Calculated properties

Crystal	Space group	Theory	Remark	Result
SrTiGeO5	#15	HSE06	-	calculated least direct gap 4.54 eV; calculated band gap with spin-orbit coupling 4.44 eV
Rb2TlLaCl6	#14	r²SCAN+rVV10	-	energy above hull 61 meV/atom; cohesive energy 3.90 eV/atom; density 3.56 g/cm³; formation energy with spin-orbit coupling -2.266 eV/atom
Na3PaI6Br2	#12	r²SCAN+rVV10	-	mean Bader basin volume (Na) 10.3 Å³; mean Bader basin volume (Pa) 20.9 Å³; mean Bader basin volume (I) 51.8 Å³; mean Bader basin volume (Br) 46.8 Å³
C4H14CdCl4N2	#14	r²SCAN+rVV10 shifted to the HSE06 gap	-	refractive index at long wavelengths 1.71; electronic permittivity 2.93; refractive index at 589 nm 1.74; birefringence at long wavelengths 0.032; birefringence at 589 nm 0.033; Abbe number 43
Sr3Mn2WO9	#164	r²SCAN+U	metallic, and in good metals electrons carry most of the heat	bulk over shear modulus 1.81; longitudinal sound speed 6.60 km/s; transverse sound speed 3.72 km/s; mean sound speed 4.14 km/s; Debye temperature 535 K; minimum lattice thermal conductivity 1.5 W/(m K)
C4H20MnN2O10S2	#2	r²SCAN+U+rVV10	-	electrons per atom (filled shells, N 2p) 3.4; band centre from the valence band top (filled shells, N 2p) -7.89 eV; electrons per atom (filled shells, H 1s) 0.5; band centre from the valence band top (filled shells, H 1s) -7.11 eV; electrons per atom (filled shells, Mn 3d) 5.2; band centre from the valence band top (filled shells, Mn 3d) -1.80 eV
Mg2Ag5	#15	r2SCAN	-	states at the Fermi level 0.27 per eV per atom
K2Tc3Se6	#15	r²SCAN + SOC	-	valence spin splitting 0.00 meV; valence spin splitting coefficient α 0.00 eV Å; conduction spin splitting 0.00 meV; conduction spin splitting coefficient α 0.00 eV Å
C8H14CaN4O8S2	#2	r²SCAN+rVV10	-	nearest neighbours (O–H) 0.97 Å; nearest neighbours (N–H) 1.02 Å; nearest neighbours (C–H) 1.08 Å; nearest neighbours (C–O) 1.25 Å; nearest neighbours (C–N) 1.34 Å; nearest neighbours (C–S) 1.69 Å
Sr2Cu3As4	P-4m2	r2SCAN	-	resistivity times mean free path along worst axis 57.1 ×10⁻¹⁶ Ω m²
CaRhSn	#189	r2SCAN	-	formation energy -0.68 eV/atom
Ag2MnSnTe4	I-42m	r²SCAN+rVV10	-	Curie Weiss temperature -73 K